Simulation summary

compound & symmetry & theory & formation enthalpy [eV per atom] \\
\hline
SrLaAlGeN4 & I-4 & HSE06 & -0.92 \\
BiSbO2S & Pnma & r2SCAN+D4 & -1.00 \\
scandium aluminum oxide (Sc2Al4O9) & P-3c1 & HSE06 & -3.27 \\
Tl2Si4O9 & P6_3/m & r2SCAN & -2.55 \\
tungsten iridium boride (W4IrB4) & C2/m & r2SCAN & -0.33 \\
lutetium zirconium nitride (Lu6Zr13N20) & I4/m & r2SCAN & -1.96 \\
Mg15ZnGe16Sb31P & P1 & HSEsol & -0.11 \\
tetragonal LaNbO4 & - & r2SCAN+rVV10 & -3.47 \\
Li5Al3Se6Br2 & I-43m & r2SCAN+rVV10 & -1.36 \\
intermetallic Hf2Cd3In2Sn & Pmmm & r2SCAN & -0.13 \\
K2LaSb3O10 & P23 & r2SCAN & -2.05 \\
hafnium telluride (Hf2Te) & P4/nmm & r2SCAN & -0.57 \\
titanium niobium tungsten oxide (Ti3Nb2WO14) & P2_1/m & r2SCAN+rVV10 & -2.98 \\
Mg7Hg7ZnMoSe8S8 & Pm & r2SCAN+rVV10 & -0.78 \\
cadmium zinc beryllium telluride (Cd2ZnBeTe4) & I-4 & PBEsol & -0.37 \\
barium bismuth oxide (Ba3BiO5) & C2 & r2SCAN+rVV10 & -2.38 \\
Ca4Pd4GeSb & C2/m & r2SCAN & -0.85 \\
intermetallic MgPdBi & P6_3/mmc & r2SCAN+rVV10 & -0.27 \\
intermetallic W3Al & P4/nmm & PBEsol & -0.03 \\
calcium tin nitride (CaSn2N2) & R-3m & r2SCAN+rVV10 & -0.46 \\
Sr6Ru5O18 & P21/c & r2SCAN & -2.08 \\
strontium aluminum oxide (Sr2Al3O6) & I-43m & r2SCAN & -3.17 \\
intermetallic Sc2Mg3Pb3 & P6_3/mcm & r2SCAN & -0.32 \\
potassium zinc telluride (K2Zn5Te6) & P-4m2 & r2SCAN+rVV10 & -0.67 \\
intermetallic NiCuZn2 & P4/mmm & r2SCAN & -0.17 \\
Sc4SbS2 & Cmcm & r2SCAN & -1.58 \\
YSn2O3Cl & P4/nmm & r2SCAN+rVV10 & -2.31 \\
MoCd8As15 & P1 & r2SCAN+rVV10 & 0.02 \\
Ni16Pt16Ge6Si24BAs & P1 & r2SCAN & -0.51 \\
Ga4Si3P3N13 & P-43n & PBEsol & -0.74 \\
scandium zirconium carbide (Sc3ZrC3) & I4_132 & r2SCAN & -0.71 \\
intermetallic Sc2ZrTaRu4 & P4/mmm & r2SCAN & -0.70 \\